Simulation summary

At the DFT (r2SCAN) level, Mg4Ti3VN8 (space group No. 166) shows an atomic volume of 9.7 Å^3/atom.